Computed values

WC gives cubic BaTiO3 in Pm-3m (+2.4% biaxial strain in the (110) plane) a calculated band gap of 1.55 eV. Experimentally, unstrained BaTiO3 (Pm-3m) has a band gap of 3.41 eV (thermal gap from high-temperature equilibrium conductivity (above 600 C), conductivity minimum vs PO2).